Ge4SeTe3 (#8), Ge_Te[0] defect (site 2 of 3), relative to the pure elements, supercell of 32 atoms / hybrid DFT (HSE06) (remark: doubtful: it includes the strain energy of another functional's geometry) / formation enthalpy 1.5 eV
TaW6Mo intermetallic (#123), W_Mo[0] defect, relative to the pure elements, supercell of 32 atoms / PET-OMat-S (machine-learned potential) / formation enthalpy 0.0 eV
Hf2Pd intermetallic (#227), N_i[0] defect, supercell of 24 atoms, under hafnium-rich conditions / SOGGA (remark: doubtful: it includes the strain energy of another functional's geometry) / formation enthalpy -4.7 eV
iridium boride IrB3 (#187), v_B[0] defect (4-fold site), supercell of 72 atoms, under iridium-rich conditions / DFT (r2SCAN) (remark: doubtful) / formation enthalpy 0.1 eV
Sr6RhPt intermetallic (#163), Pt_i[0] defect, relative to the pure elements, supercell of 32 atoms / DFT (r2SCAN) / formation enthalpy -1.5 eV
TiRu5Al4 intermetallic (#123), v_Al[0] defect (site 2 of 2), relative to the pure elements, supercell of 40 atoms / DFT (r2SCAN) / formation enthalpy 4.8 eV
europium iron phosphide EuFe2P2 (#139), v_P[0] defect, relative to the pure elements, supercell of 25 atoms / DFT (PBEsol) / formation enthalpy 4.9 eV
Cr2FeGaN (P4/mmm), neutral Fe vacancy, 30-atom cell, from the pure elements / hybrid DFT (HSE06) (remark: doubtful: it includes the strain energy of another functional's geometry) / formation enthalpy 0.0 eV
Pb4Cd3SnSe8 (Pm), neutral Sn interstitial, 32-atom cell, from the pure elements / BLYP (remark: doubtful: it includes the strain energy of another functional's geometry) / formation enthalpy 3.2 eV
tantalum niobium molybdenum carbide TaNbMo2C2 (#156), v_C[0] defect (next to 3 Mo and 3 Ta), relative to the pure elements, supercell of 24 atoms / r2SCAN+SOC / formation enthalpy 2.6 eV
BaPbTi2O6 (Amm2), neutral Pb-on-Ti antisite, 30-atom cell, from the pure elements / BEEF-vdW (remark: doubtful: it includes the strain energy of another functional's geometry) / formation enthalpy 8.4 eV
Nb4VSi3 (C2/c), neutral Si vacancy (next to 8 Nb and 2 Si), 32-atom cell, from the pure elements / hybrid DFT (HSE06) (remark: doubtful: it includes the strain energy of another functional's geometry) / formation enthalpy 3.3 eV
CdHg3Zn4S8 (P3m1), neutral S vacancy (site 6 of 8), 48-atom cell, from the pure elements / hybrid DFT (HSE06) (remark: doubtful: it includes the strain energy of another functional's geometry) / formation enthalpy 3.8 eV
Ca2CdSbBi (Cmc21), neutral Sb-on-Cd antisite, 30-atom cell, from the pure elements / r2SCAN+D3(BJ)-ATM (remark: doubtful: it includes the strain energy of another functional's geometry) / formation enthalpy 1.7 eV
Zr5GaSn2 intermetallic (#15), v_Zr[0] defect (6-fold site), relative to the pure elements, supercell of 32 atoms / DFT (PBEsol) / formation enthalpy 2.4 eV
NbFe2Pd intermetallic (#123), Fe_Nb[0] defect, relative to the pure elements, supercell of 32 atoms / DFT (r2SCAN) / formation enthalpy 0.1 eV
HfSe2SnTe2 (#164), Sn_Se[0] defect, relative to the pure elements, supercell of 24 atoms / rVV10 / formation enthalpy 1.1 eV
ScIr2Ga4 intermetallic (#166), Ir_Ga[0] defect (10-fold site), relative to the pure elements, supercell of 49 atoms / LAK (remark: doubtful: it includes the strain energy of another functional's geometry) / formation enthalpy 0.9 eV
palladium ditelluride (#62), v_Pd[0] defect, supercell of 24 atoms, under tellurium-rich conditions / DFT (PBEsol) / formation enthalpy 0.5 eV
Ba2TaS2Se2 (I4/mmm), neutral Se vacancy, 35-atom cell, from the pure elements / DFT (r2SCAN) / formation enthalpy 3.5 eV
potassium calcium tin sulfide K2CaSn2S4 (#12), v_S[0] defect (5-fold site), relative to the pure elements, supercell of 27 atoms / PET-OMat-S (machine-learned potential) / formation enthalpy 2.7 eV
CrIr5 intermetallic (#38), Cr_Ir[0] defect (site 1 of 5), supercell of 36 atoms, under chromium-rich conditions / DFT (r2SCAN) / formation enthalpy -0.5 eV
D022 niobium trialuminide, Al_Nb[0] defect, supercell of 36 atoms, under niobium-rich conditions / MACE-MPA-0 (machine-learned potential) / formation enthalpy 3.3 eV
Sc2Co3Ga intermetallic (#166), v_Ga[0] defect, relative to the pure elements, supercell of 24 atoms / PET-OMat-S (machine-learned potential) / formation enthalpy 2.7 eV
calcium copper germanide Ca2Cu3Ge (#194), v_Ca[0] defect, relative to the pure elements, supercell of 36 atoms / hybrid DFT (HSE06) (remark: doubtful: it includes the strain energy of another functional's geometry) / formation enthalpy 0.7 eV
Pb7SeTe6 (#139), Te_Pb[0] defect (site 2 of 4), relative to the pure elements, supercell of 28 atoms / DFT (LDA) (remark: doubtful: it includes the strain energy of another functional's geometry) / formation enthalpy 1.2 eV
zirconium antimonide Zr5Sb3 (#193), v_Zr[0] defect (8-fold site), supercell of 32 atoms, under zirconium-rich conditions / r2SCAN-L (remark: doubtful: it includes the strain energy of another functional's geometry) / formation enthalpy 0.9 eV
tin germanide SnGe15 (#8), Sn_Ge[0] defect (site 14 of 15), supercell of 48 atoms, under tin-rich conditions / DFT (r2SCAN) / formation enthalpy 0.2 eV
MoNbS2Se2 (#187), v_Se[0] defect, relative to the pure elements, supercell of 24 atoms / PET-OMat-S (machine-learned potential) (remark: doubtful: it includes the strain energy of another functional's geometry) / formation enthalpy 3.0 eV
Na2B2Se7 (P-1), neutral B vacancy, 44-atom cell, from the pure elements / DFT (LDA) (remark: doubtful: it includes the strain energy of another functional's geometry) / formation enthalpy 1.9 eV
cesium rubidium telluride CsRbTe3 (#9), v_Te[0] defect (site 3 of 3), relative to the pure elements, supercell of 30 atoms / DFT (LDA) (remark: doubtful: it includes the strain energy of another functional's geometry) / formation enthalpy 0.7 eV
Ti8Sn intermetallic (#139), Sn_Ti[0] defect (next to 2 Sn and 10 Ti), supercell of 27 atoms, under tin-rich conditions / DFT (r2SCAN) / formation enthalpy -0.6 eV